Simulation summary

trigonal InAl₃As₂Sb₂ (space group P3m1)
functional: r²SCAN50
calculated band gap: 2.32 eV

Sr2HfPtO6 (space group Fm-3m), at 10 GPa
functional: HSE06
calculated band gap: 3.99 eV

dry ice (CO₂)
functional: RPA@r²SCAN
formation energy: -1.38 eV per atom

SbO2IF8 (space group P21/c), at 4 GPa
functional: r²SCAN+D3(BJ)-ATM
calculated smallest direct gap: 3.402 eV